DFT results

Al2SbAs [Pca21], 2/2 SL / PBE / average electron effective mass: 0.17 m_0
cubic perovskite SrZrO3 / r2SCAN / average electron effective mass: 0.51 m_0
Cs2Na2TeS [P4mm], 1/1 SL / PBE+D3(BJ) / average electron effective mass: 0.25 m_0
LiTaO3 [R-3c] / PBE (remark: doubtful) / average electron effective mass: 0.65 m_0
Cs2CdPbBr3Cl3 [R3m], 1/1 SL / r2SCAN+rVV10 (remark: doubtful) / average electron effective mass: 0.31 m_0
CsKSn2I6 [P4/mmm], 1/1 SL / PBE / average electron effective mass: 0.11 m_0
Th2N2BrCl [P21/m], 2/2 SL / r2SCAN / average electron effective mass: 0.71 m_0
InAl2PAs2 [Imm2] / LDA / average electron effective mass: 0.09 m_0
AlGaPAs [P-4m2], 2/2 SL / PBEsol / average electron effective mass: 0.30 m_0
cubic SrSnO3 [Pm-3m] / PBE / average electron effective mass: 0.19 m_0
GaAlO3 [Cm] / PBEsol / average electron effective mass: 0.32 m_0
2H-WSe2 / PBE+D3(BJ) / average electron effective mass: 0.45 m_0
Cs2Sn2IBr4Cl [P4/mmm], 2/2 SL / r2SCAN / average electron effective mass: 0.15 m_0
AgYF4 [R-3m] / PBEsol / average electron effective mass: 0.58 m_0
Ge2SnSiO8 [P1], 1/1 SL / MS2 / average electron effective mass: 0.50 m_0
InAlO3 [P63/mmc] / PBEsol / average electron effective mass: 0.27 m_0
HCdOCl [P63mc] / LDA / average electron effective mass: 0.29 m_0
Sr2CuO2Br [R-3m] / PBE+D3(BJ) / average electron effective mass: 0.98 m_0
BaSrTi2O6 [P4mm], 2 + 2 superlattice / PBE / average electron effective mass: 0.65 m_0
K4Ag2AsP [Amm2], 1 + 1 superlattice / r2SCAN / average electron effective mass: 0.40 m_0
chalcopyrite CuGaS2 / BLYP / average electron effective mass: 0.12 m_0 [measured: electron mass 0.13 m_e (phase-shift-difference)]
K2Pb2PSb [P3m1] / PBE / average electron effective mass: 0.27 m_0
AlInB2N4 [P3m1], 1/1 SL / PBEsol / average electron effective mass: 0.48 m_0
Y2TaNbO8 [P-4m2], 1 + 1 superlattice / PBE / average electron effective mass: 0.49 m_0
Cs2Pb2Br3Cl3 [R-3m], 1/1 SL / PBE / average electron effective mass: 0.21 m_0
NaAgIn2Se4 [Pc], 2/2 SL / PBEsol / average electron effective mass: 0.07 m_0
Al2AsP [R3m] / revPBE / average electron effective mass: 0.32 m_0
ZnCdSeTe [Pmm2], 1/1 SL / AM05 / average electron effective mass: 0.07 m_0
SrCaH4 [P4/mmm], 1/1 SL / PBE (remark: doubtful: the gap is so narrow that the bands may be inverted) / average electron effective mass: 0.53 m_0
chalcopyrite AgGaSe2 / PBEsol (remark: doubtful: the gap is so narrow that the bands may be inverted) / average electron effective mass: 0.04 m_0
Al3Ga3P2As2Sb2 [Pm], 1/1 SL / PBEsol / average electron effective mass: 0.15 m_0
CdMgZn2S4 [P3m1] / PBE+D3(BJ) / average electron effective mass: 0.19 m_0